Calculated properties

[HSE06 on r2SCAN+rVV10 geometries] a free-standing (001) film of 6 cation layers cut from polar orthorhombic (Pca21) ZrO2, polar axis c, at -1.5% biaxial strain, with 1 × (OH⁻ added on the positive face and H⁺ added on the negative face) per 26 Å² cell (remark: not checked against measurements; sensitive to the arrangement of H; the k-mesh can miss a band edge): ionisation energy (polarization's positive face) = 6.97 eV, ionisation energy (polarization's negative face) = 7.39 eV, electron affinity (polarization's positive face) = 2.43 eV, electron affinity (polarization's negative face) = 2.85 eV, calculated band gap (counting any surface states) = 4.5 eV
[one-shot HSE06 on r2SCAN+rVV10 orbitals and geometries] a free-standing (-101) film of 8 cation layers cut from monoclinic (P21/c) HfO2, 1×2 cell, bare (remark: not checked against measurements; the k-mesh can miss a band edge): ionisation energy (mean of both faces) = 7.66 eV, electron affinity (mean of both faces) = 1.90 eV, calculated band gap (counting any surface states) = 5.8 eV
[HSE06 on r2SCAN+rVV10 geometries] a free-standing (100) film of 8 cation layers cut from polar orthorhombic (Pca21) Hf0.5Zr0.5O2, polar axis c, Hf and Zr in alternate planes, bare (remark: this method missed its lab check; the k-mesh can miss a band edge): ionisation energy (from the bulk band edge, polarization's positive face) = 8.50 eV, ionisation energy (from the bulk band edge, polarization's negative face) = 8.80 eV